Compound; Symmetry; Method; Reflectivity at 450 nm [%]; Reflectivity at 550 nm [%]; Reflectivity at 633 nm [%]; Reflectivity at 650 nm [%]
orthorhombic IrY₂B₆; Pbam; r2SCAN meta-GGA; 40; 42; 43; 43